Computed values

Pt₇Au₂ intermetallic [No. 162] by vdW-DF-C09 => density of states within about 0.2 eV of the Fermi level 1.363 states/eV per atom
niobium molybdenum nitride (NbMoN) [No. 129], (100) slab, film 12.3 angstroms in thickness by DFT (PBEsol) => density of states within about 0.2 eV of the Fermi level 0.489 states/eV per atom